Simulation summary

Al2Se5 (No. 87)
functional: PET-MAD-S 1.6 (machine-learned potential)
formation enthalpy: -0.7 eV atom⁻¹

InBPAs (No. 25)
functional: PBEsol
formation enthalpy: 0.1 eV atom⁻¹

Ba2SrY (Pmmm)
functional: TM
formation enthalpy: 0.2 eV atom⁻¹

NaGeSb (No. 186)
functional: PBEsol
formation enthalpy: -0.2 eV atom⁻¹

MgYZn2Al (No. 119)
functional: LDA
formation enthalpy: -0.3 eV atom⁻¹

Cs3RbAu2P2 (No. 6)
functional: HSE06
formation enthalpy: -0.5 eV atom⁻¹

Y4AsBi2Sb (No. 65)
functional: r2SCAN
formation enthalpy: -1.3 eV atom⁻¹

SnSi7C8 (No. 115)
functional: PBEsol
formation enthalpy: -0.1 eV atom⁻¹

TlInPd2F6 (No. 225)
functional: HSE06
formation enthalpy: -1.3 eV atom⁻¹

Ti2NbSn (No. 40)
functional: r2SCAN
formation enthalpy: -0.3 eV atom⁻¹

Hg2SnSiAs4 (No. 82)
functional: r2SCAN
formation enthalpy: -0.1 eV atom⁻¹

Ta2V2C3 (No. 160)
functional: r2SCAN
formation enthalpy: -0.6 eV atom⁻¹

HfZr3Ga4Sb4 (No. 107)
functional: r2SCAN-L
formation enthalpy: -0.4 eV atom⁻¹

RbH2I (No. 59)
functional: BEEF-vdW
remark: doubtful: it relaxed to a cell whose proportions differ from the given one's by over 8%
formation enthalpy: -0.8 eV atom⁻¹

thoreaulite (SnTa2O6)
functional: HSE06
formation enthalpy: -2.6 eV atom⁻¹

HfZrGe2As2 (No. 99)
functional: optB88-vdW
formation enthalpy: -0.7 eV atom⁻¹

BaScAgS2Se (Cmcm)
functional: PBEsol
formation enthalpy: -1.5 eV atom⁻¹

BaPdO3 (P63mc)
functional: LDA
remark: doubtful: it includes the strain energy of another functional's geometry
formation enthalpy: -1.8 eV atom⁻¹

Ta5Nb3Pt2 (No. 38)
functional: LDA
remark: doubtful: it includes the strain energy of another functional's geometry
formation enthalpy: -0.2 eV atom⁻¹

CPb3 (P3m1)
functional: WC
formation enthalpy: 0.8 eV atom⁻¹

TaCu2Ga3 (No. 123)
functional: HSE06
remark: doubtful: it includes the strain energy of another functional's geometry
formation enthalpy: -0.1 eV atom⁻¹

RuMo2Al (Ama2)
functional: r2SCAN
formation enthalpy: -0.2 eV atom⁻¹

MgRh2Al (No. 123)
functional: BEEF-vdW
formation enthalpy: -0.8 eV atom⁻¹

TiSi (No. 123)
functional: rev-vdW-DF2
remark: doubtful: it includes the strain energy of another functional's geometry
formation enthalpy: 0.0 eV atom⁻¹
observed: TiSi (orthorhombic, Pnma): formation enthalpy -39.2 kcal/mol

Nb2Pb (No. 139)
functional: HSE06
formation enthalpy: 0.0 eV atom⁻¹

Pt4Se3S5 (P3m1)
functional: mBEEF
remark: doubtful: it includes the strain energy of another functional's geometry
formation enthalpy: -0.4 eV atom⁻¹

Zn3LaAl8 (No. 156)
functional: r2SCAN+SOC
formation enthalpy: 0.0 eV atom⁻¹

KLiCdSe2 (No. 119)
functional: LDA
remark: doubtful: it includes the strain energy of another functional's geometry
formation enthalpy: -1.0 eV atom⁻¹

LaNiGe (No. 109)
functional: PET-OMat-S (machine-learned potential)
formation enthalpy: -0.7 eV atom⁻¹

Pb4SSe3 (P4/mmm)
functional: r2SCAN
formation enthalpy: -0.7 eV atom⁻¹

Cd4S3Te (No. 160)
functional: LDA
remark: doubtful: it includes the strain energy of another functional's geometry
formation enthalpy: -0.5 eV atom⁻¹

Cr8Al3C (P422)
functional: BEEF-vdW
formation enthalpy: 0.3 eV atom⁻¹